First-principles data

DFT (PBE) predicts that PtPdGeSi (P21) has a formation enthalpy of -0.40 eV per atom.
DFT (PBE) predicts that zincblende ZnO (remark: doubtful: it includes the strain energy of another functional's geometry) has a formation enthalpy of -1.40 eV per atom. Measurements on ZnO (wurtzite, P63mc) find a formation enthalpy of -83.17 kcal/mol.
PET-MAD-S 1.6 (machine-learned potential) predicts that tetragonal In2S2Te (I4/mmm) has a formation enthalpy of -0.18 eV per atom.
PBE+D3 predicts that hexagonal B2NP (P-6m2) has a formation enthalpy of 0.13 eV per atom.
DFT (PBE) predicts that NaCr2S4 (P2/m) has a formation enthalpy of -0.79 eV per atom.
MS2 gives monoclinic IrNiGeSi (Pm) (remark: doubtful: it includes the strain energy of another functional's geometry) a formation enthalpy of -0.41 eV per atom.
DFT (LDA) predicts that rhombohedral ordered Si2.5Ge0.5C2 (R3m) (remark: doubtful: it includes the strain energy of another functional's geometry) has a formation enthalpy of -0.03 eV per atom.
DFT (PBE) predicts that rhombohedral Ga2AlP3 (R3) has a formation enthalpy of -0.48 eV per atom.
DFT (PBEsol) gives Ca3PSb (Pmm2) a formation enthalpy of -0.89 eV per atom.
DFT (r2SCAN) gives trigonal GeGa4Te7 (P-3m1) (remark: doubtful: it includes the strain energy of another functional's geometry) a formation enthalpy of -0.16 eV per atom.
PET-OMat-S (machine-learned potential) gives Ta2TiVSi4 (P2/m) a formation enthalpy of -0.14 eV per atom.
DFT (PBEsol) gives rhombohedral Ru2Ir2Co (R3m) a formation enthalpy of 0.06 eV per atom.
MACE-MPA-0+D3(BJ) (machine-learned potential) gives monoclinic SnGe3O7 (C2) a formation enthalpy of -1.71 eV per atom.
DFT (r2SCAN) gives Al2AsSb (P3m1) a formation enthalpy of -0.40 eV per atom.
DFT (PBE) gives hexagonal LaRu3Si2 (P6/mmm) a formation enthalpy of -0.63 eV per atom.
DFT (r2SCAN) gives monoclinic Sn4S5TeSe2 (Cm) a formation enthalpy of -0.42 eV per atom.